Computed values

Formula; Space group; Case; Method; Remark; Result
chlorine incorporated in place of oxygen in an amorphous Ga-Zn-O network (Ga-to-Zn ratio of 1 to 2); -; original O-site coordination: 1 Ga + 3 Zn at 1.85, 2.01, 2.01 and 2.10 Å, respectively; r2SCAN meta-GGA; "a learned potential made the glass; not checked against measurements; one site in one model; one of its charges may have a lower form; may include the glass's own relaxation; the ion has left its site, so it's more like an interstitial near a neutral vacancy; includes a lasting rearrangement of the glass"; transition level below conduction band (+1/-1) -0.33 eV
reaction H2* → 2 H* on Al-terminated γ-TiAl(110) precovered with 7.3 I per nm²; -; slab cell with a surface area of 1.37 nm²; rev-vdW-DF2; "the surface itself rearranges; counts from the reactant's rearranged layer; the search may have missed a lower arrangement of the layer; may include a further rebuilding of the surface; the saddle is mainly another motion than the bond's breaking"; "H-H distance in the transition state (breaking bond) 0.79 Å; magnitude of the transition state's imaginary frequency (rigid slab) 360 cm-1; net Bader charge on the adsorbate in the transition state -0.14 e; zero-point correction to the forward barrier 0.03 eV"
MgO (magnesium oxide); -; nitrogen incorporated on the oxygen sublattice next to an oxygen vacancy, charge +2, spin 1/2, about C2 symmetry, nucleus: O with 6 Mg at 2.07 to 2.17 Å, 2.9 Å from the atom with the most spin, mean of 2 alike; DD-PBE0 on HSE06 geometries; -; "isotropic ¹⁷O hyperfine coupling a -4.18 MHz; axial ¹⁷O hyperfine coupling b (A∥ = a + 2b) -3.38 MHz; quadrupole coupling eQVzz/h of ¹⁷O -0.71 MHz; net spin on the atom (in its Voronoi cell) 0.017 electrons"
HfO2 (hafnia); Pca2_1, No. 29; tantalum incorporated on the hafnium sublattice, q = 0, S = 1/2, approximately C1 symmetry; r2SCAN on HSE06 geometries; the electron may be partly the host's own; "net spin on all the Hf atoms 0.09 electrons; net spin on all the O atoms 0.24 electrons; net spin on all the Ta atoms 0.68 electrons"
H-decorated V_N near the interface between SiO2 and the polar Al0.25Ga0.75N surfaces; -; 1.3 Å inside Al0.25Ga0.75N from interface 1, where its (0001) metal face meets SiO2; HSE06 hybrid DFT; "one site in one model; its depth differs with its charge; this method missed its lab check"; isotropic Ga-69 hyperfine coupling of the atom with the most spin (charge state -1) 4419.9 MHz
non-crystalline InGaZnO4; -; "Zn atom (bonded to 5 O; to 4 O without the defect; 3.71 Å from the defect) at an O vacancy with one H 2.3 Å away (charge -1; as H on metal; the missing O was bonded to 1 In and 2 Ga; the metals nearest to the vacant site are Ga at 1.5 Å, Zn at 1.6 Å, Zn at 2.3 Å, Ga at 2.5 Å and Ga at 3.0 Å)"; r2SCAN meta-GGA; "not checked against measurements; a learned potential made the glass; metals trap two of the electrons, and in HSE06 such forms are almost never as stable as charge +1; without the cell's charged background, about 0.2 eV higher per unit of positive charge; with the core hole its sign may differ"; "initial-state Zn 1s binding-energy shift (relative to its element's mean in the defect-free film) -0.05 eV; initial-state Zn 1s binding-energy shift (relative to the same atom without the defect) -0.09 eV"
Si3H8 adsorbed on Si-terminated NbSi2(10-12) precovered with 9.1 Cl per nm²; -; slab cell with a surface area of 1.53 nm²; rev-vdW-DF2; "this method missed its lab check on clean surfaces; the surface itself rearranges; an adsorbed state may be short-lived; it may split as it lands; the layer has a lower arrangement that the search missed; the search may have missed a lower arrangement of the layer; may include a further rebuilding of the surface; it binds differently on the clean surface"; change in adsorption energy from the clean surface (positive if weaker) 1.02 eV
zinc-blende ZnS(110), with one H2S for each top Zn, a third of them split into SH and H; -; band of the scissor of SH2 bonded to Zn (3 modes per cell) at the reacting site before the step S-H* + SiMe3(NMe2) → S-SiMe3* + HNMe2, 1.2 nm² cell; r2SCAN+rVV10; -; "harmonic wavenumber of the band's lowest mode 1158 cm-1; harmonic wavenumber of the band's highest mode 1176 cm-1"
missing O atom near the interface of noncrystalline SiO2 with the β-Ga2O3(-201) surface; -; 1.5 Å into the amorphous SiO2 from interface 1, total charge +1, reaction: among the atoms of Si-H-Si, a step that breaks Ga-O, O-Si and Si-H and forms Ga-O, Ga-O and O-H; r2SCAN + harmonic transition-state theory; "one path at one site in one model; a more direct path may be much lower; may include a change elsewhere in the stack; only H's modes are counted; no tunnelling; not checked against measurements"; "kinetic isotope effect on the forward rate, hydrogen over deuterium (at 125 °C) 2.7; kinetic isotope effect on the forward rate, hydrogen over deuterium (at 400 °C) 1.9; kinetic isotope effect on the reverse rate, hydrogen over deuterium (at 125 °C) 3.8; kinetic isotope effect on the reverse rate, hydrogen over deuterium (at 400 °C) 2.2"
non-crystalline In-Zn oxide of metal composition In:Zn = 1:2; -; "O atom (of a hydroxyl; neighbours Zn at 1.97 Å (which has 4 O), Zn at 2.02 Å (4 O), Zn at 2.14 Å (4 O); H at 0.969 Å; 0.97 Å from the defect) at interstitial H (charge -1; as a hydroxyl; nearest metals Zn at 2.5 Å, Zn at 2.6 Å, Zn at 2.7 Å, Zn at 2.8 Å and Zn at 2.9 Å)"; LAK ΔSCF on r2SCAN geometries; "a learned potential made the glass; it may ionize in a larger cell; metals trap two of the electrons, and in HSE06 such forms are almost never as stable as charge +1; includes a lasting rearrangement of the glass; without the cell's charged background, about 0.2 eV higher per unit of positive charge"; core-level O 1s binding-energy shift (relative to its element's mean in the defect-free film) 1.84 eV
WH(CH3)5 + AlH3 → WH2(CH3)4 + AlH2(CH3) ligand-exchange transition state in the gas phase; -; on the singlet surface; ωB97X-D3(BJ); -; "magnitude of the imaginary frequency 217 cm-1; W-Al distance (additional bond between the two reactants) 2.71 Å; W-Al Mayer bond order (additional bond between the two reactants) 0.53; H-Al distance (additional bond between the two reactants) 1.78 Å; H-Al Mayer bond order (additional bond between the two reactants) 0.29; total Hirshfeld charge on the first reactant's atoms 0.03 e"
interstitial O near the interfaces of the Si(110)/SiO2/HfO2 stack; -; 0.0 Å into the amorphous SiO2 from interface 1, the upper (110) face of Si against SiO2, bonded to 2 Si at charge +2, bonded to 2 Si at charge 0, Fermi level at the VBM of Si, against O2 molecules; HISS; "one site in one model; its rebonding leaves an atom further out short of a bond; a charge may be bound only by the small cell; not checked against measurements"; formation energy (charge +2) -3.33 eV
F-terminated α-Al2O3(0001) (15.3 F/nm²); -; ligand transfer F* + GaCl3 → Cl* + GaFCl2, which hands Cl to a top Al atom (originally bonded to 3 O and 3 F), 1.37 nm² slab cell; rev-vdW-DF2//r2SCAN+rVV10; "not checked against measurements; a surface atom is also pulled from its site"; reaction energy (from the separated reactants to the adsorbed products, before desorption) 1.56 eV
intermediate in the aqueous oxidation of the Si-Si bond of SiH(OSiH3)2-SiH3 (a cluster model of silicon's native oxide) by H2O2 with NH3; -; "3 further explicit waters, etchant at 1 mol/L, its parts already together, multistep oxidation; at this point: adduct"; B3LYP-D4/C-PCM; -; Si-Si distance (bond to the leaving group) 2.368 Å
ferroelectric lithium niobate; R3c, No. 161; rhodium incorporated on the niobium sublattice; HSE06 hybrid DFT; "less sure for a partly filled d or f shell; the host's gap is unsure"; "transition level above valence band (+1/0) 1.65 eV; transition level below conduction band (+1/0) 3.48 eV; transition level above valence band (0/-1) 1.99 eV; transition level below conduction band (0/-1) 3.14 eV; transition level above valence band (-1/-2) 2.34 eV; transition level below conduction band (-1/-2) 2.79 eV"
non-crystalline In-Ga oxide of metal composition In:Ga = 3:1; -; O atom (bonded to 1 In and 2 Ga at 1.84 to 2.15 Å), pristine structure from quench run 6; HSE06 on r2SCAN geometries; "such values missed their lab check; a learned potential made the glass"; quadrupole coupling C_Q of ¹⁷O 4.49 MHz